Computed values

PBEsol predicts that a free-standing 2D crystal of BiSbSeTe2 (+1.6% in-plane uniaxial strain perpendicular to the shortest lattice vector) has an E_vac − E_VBM of 5.32 eV.